When Fe12AlGa3 in Imm2 is calculated with PBEsol, the enthalpy of formation is -0.15 eV atom⁻¹.
We ran PBEsol on a neutral Ag-on-Ca antisite in Ca3Ag3As2Sb in P31m (27-atom cell, from the pure elements) and found that its E_form is 2.95 eV.
We ran PBEsol on the point defect Ba_Rb in orthorhombic RbCuF3 in No. 65 (1 in 6) and found that its electronic density of states near the Fermi level (within about 0.4 eV) is 0.362 states/eV per atom.
When the (100) surface of Pt4Ni3Ga in I4/mmm (5.8 Å film) is calculated with PBEsol, the γ_surf is 2.26 J/m2.
We ran PBEsol on the rhombohedral Cd5SSeTe3(11-20) surface in No. 160 (6.7 Å film) and found that its E_vac − E_CBM is 3.96 eV.
We ran r2SCAN on the point defect Pb_Si in trigonal TiSi2 in No. 153 (1 in 18) and found that its a-axis lattice constant is 4.768 Å, its unit cell dimension c is 6.628 Å, its average of the 10 shortest interatomic distances from the doping site is 2.798 Å and its volume change per atom is 3.761 %.
We ran LDA on the point defect V_In[0] (next to 1 In, 2 S and 1 Se) in monoclinic In3GaSe2S2 in No. 8 (24-atom cell, from the pure elements) (remark: doubtful: it includes the strain energy of another functional's geometry) and found that its E_form is 3.50 eV.
When the point defect V_I[0] in trigonal RuI3 in No. 162 (24-atom cell) is calculated with PBEsol, the electronic density of states near the Fermi level (within about 0.4 eV) is 1.031 states/eV per atom, the total magnetization of the cell is 0.000 μ_B and the maximum site-projected spin moment is 0.000 μ_B.
When Ti4MoRh11 in Ama2 (far pair) is calculated with HSE12s (remark: doubtful: it includes the strain energy of another functional's geometry), the pair interaction energy (negative = attractive) is 0.373 eV.
When the point defect Si_P in rhombohedral Rb4CdP2 in No. 166 (1 in 8) is calculated with HSE06, the substitutional energy is 2.11 eV.
We ran LDA on the tetragonal V8Cr(100) surface in No. 139 (13.3 Å film) and found that its workfunction is 4.06 eV.
We ran PBEsol on the trigonal PtSbSe(11-20) surface in No. 156 (3.9 Å film) and found that its γ_surf is 0.62 J/m2.
We ran HSE06 on tetragonal LaPd4In2 in No. 139 and found that its electronic density of states near the Fermi level (within about 0.4 eV) is 0.339 states/eV per atom.
We ran PBEsol on the hexagonal Hf6PtP2(10-10) surface in No. 189 (19.0 Å film) and found that its γ_surf is 1.83 J/m2.
When Ga2Se3S2 in Cm is calculated with r2SCAN, the V/N is 23.9 A^3/atom.
We ran r2SCAN+SOC on the point defect V_Ga[0] in rhombohedral Ti2GaC in No. 166 (64-atom cell, from the pure elements) and found that its E_form is 2.16 eV.